DFT results

Compound, Symmetry, Case, Functional, Result, observed
orthorhombic V7Hf6B16, Imm2, -, "the learned potential PET-OMATPES, at its own relaxed structure and not DFT's", V0 (MLIP-relaxed structure) 10.12 Å3/atom; formation energy ΔEf with structures relaxed and evaluated by a machine-learned interatomic potential -0.859 eV per atom; energy relative to competing phases from a machine-learning potential at its own optimized geometries 93 meV per atom, -
KAgPdF6, I-4, -, HSE06 hybrid DFT, computed direct band gap 2.23 eV, -
tetragonal Ga2CoSr2O7, P-421m, -, HSE06 hybrid DFT, total magnetic moment per atom 0.00 μB per atom, -
cubic Au3La3Sb4, I-43d, "temperature: 300, doping: 20", r²SCAN's bands with HSE06's correction to the gap (with spin-orbit coupling), computed band gap with SOC (negative for band overlap) 0.79 eV, -
Al2GeO5, C2/c, -, r2SCAN meta-GGA, shear elastic modulus 138 GPa; modulus of elasticity in tension 347 GPa, -
Ni3AlO3N, Pm-3m, -, r2SCAN meta-GGA, shear elastic modulus 110 GPa; modulus of elasticity in tension 284 GPa, -
tetragonal PdBeF6, P4/n, -, r²SCAN+rVV10, formation energy from the elements -2.10 eV per atom, -
defect chalcopyrite CdAl2S4, I-4, -, DD-RSH-CAM with spin-orbit coupling, "computed bandgap difference (lowest direct − fundamental, DD-RSH-CAM) 0.04 eV", -
LiOsO4, C2/m, -, r²SCAN+rVV10, formation energy from the elements -1.35 eV per atom, -
monoclinic InSe, C2/m, -, HSE06 hybrid DFT, computed direct band gap 1.79 eV, InSe (layered): smallest direct gap = 1.42 eV (optical)
monoclinic VCrCoO5, C2/c, -, PBE+U, total magnetic moment per atom 0.00 μB per atom, -
rhombohedral Mo4K2O11, R-3c, -, r2SCAN meta-GGA, total magnetic moment per atom 0.00 μB per atom, -